Calculated properties

Within r2SCAN-D4//ωB97X-D3(BJ), a gas-phase ligand-exchange intermediate (reactants Co(CH₂CHCH₂)(CO)₃ + BCl₃, products CoCl(CO)₃ + BCl₂CH₂CHCH₂) (S = 0, new bonds formed and old bonds not yet broken) (remark: not checked against measurements) is found to have a ΔH_298 with respect to the isolated reactants of 8.5 kJ mol⁻¹.
the entrance-channel complex of the gas-phase Mo(C₆H₆)(CO)₂ + HI → MoH(C₆H₆)I(CO)₂ oxidative addition (singlet state) was studied in PBE0-D3(BJ)//ωB97X-D3(BJ) (remark: not checked against measurements), where its ΔH_298 with respect to the isolated reactants equals -88.5 kJ mol⁻¹.
Within ωB97M-V//ωB97X-D3(BJ), the complex of RuH₂Cl₂ with SiH₃Cl formed when RuHCl₃ and SiH₄ exchange ligands in the gas phase (singlet state) (remark: not checked against measurements; a ground state's spin is unsure) is found to have a ΔH_298 with respect to the isolated reactants of -144.2 kJ mol⁻¹.
Within PBE0-D3(BJ)//ωB97X-D3(BJ), an intermediate of the gas-phase ligand exchange Ir(acac)(cod) + SiH(CH3)3 → IrH(cod) + Si(CH3)3(OC(CH3)(CHC(CH3)(O))) (singlet, whose only reacting bonds are the old Ir-O and the new Ir-H; acac: acetylacetonate, cod: 1,5-cyclooctadiene) (remark: not checked against measurements) is found to have a ΔH_298 with respect to the isolated reactants of -29.2 kJ mol⁻¹.
a protonolysis intermediate (Pt(OH)F₅ + H₂O → Pt(OH)₂F₄ + HF, gas phase) (triplet, whose only reacting bonds are the old Pt-F and the new H-F) was studied in r2SCAN-D4//ωB97X-D3(BJ) (remark: not checked against measurements; strong spin-orbit coupling is left out), where its ΔH_298 with respect to the isolated reactants equals 75.8 kJ mol⁻¹.
Within PBE0-D3(BJ)//ωB97X-D3(BJ), the reactant complex of the gas-phase abstraction Al(CH3CH(CH3)O)(CH3)2 + NH2 → Al(CH3CH(CH3)O)(CH2)(CH3) + NH3 (doublet state) (remark: not checked against measurements) is found to have a ΔH_298 with respect to the isolated reactants of -121.7 kJ mol⁻¹.
Within PW6B95-D3(BJ)//ωB97X-D3(BJ), the reactant complex of the gas-phase abstraction Ir(MeCp)(chd) + F → Ir(cyclo[CH2CHCHCHCHCH])(MeCp) + HF (doublet; chd: 1,3-cyclohexadiene) (remark: not checked against measurements) is found to have a ΔH_298 with respect to the isolated reactants of -214.7 kJ mol⁻¹.
the reactant complex of the gas-phase ligand exchange TaH2I3 + AlH3 → TaH3I2 + AlH2I (singlet) was studied in PW6B95-D3(BJ)//ωB97X-D3(BJ) (remark: not checked against measurements), where its ΔH_298 with respect to the isolated reactants equals -147.3 kJ mol⁻¹.
Within r2SCAN-D4//ωB97X-D3(BJ), the initial complex of TaH₂Cl₃ with AlH₃ on the gas-phase ligand-exchange pathway to TaH₃Cl₂ + AlH₂Cl (singlet state) (remark: not checked against measurements) is found to have a ΔH_298 with respect to the isolated reactants of -143.8 kJ mol⁻¹.
the reactant complex of the gas-phase protolysis Pt(CH3)2(cod) + CH3CH2OH → Pt(CH3CH2O)(CH3)(cod) + CH4 (singlet; cod: 1,5-cyclooctadiene) was studied in r2SCAN-D4//ωB97X-D3(BJ) (remark: not checked against measurements), where its ΔH_298 with respect to the isolated reactants equals -29.2 kJ mol⁻¹.
Within r2SCAN-D4//ωB97X-D3(BJ), an intermediate of the gas-phase ligand exchange Sc(MeCp)3 + Al(CH3)3 → Sc(MeCp)2(CH3) + Al(MeCp)(CH3)2 (singlet, with both the old and the new bonds) (remark: not checked against measurements) is found to have a ΔH_298 with respect to the isolated reactants of -52.0 kJ mol⁻¹.
the product complex for the gas-phase protonolysis reaction MoHCl₃ + H₂ → MoH₂Cl₂ + HCl (total spin 1) was studied in PBE0-D3(BJ)//ωB97X-D3(BJ) (remark: not checked against measurements), where its ΔH_298 with respect to the isolated reactants equals 105.6 kJ mol⁻¹.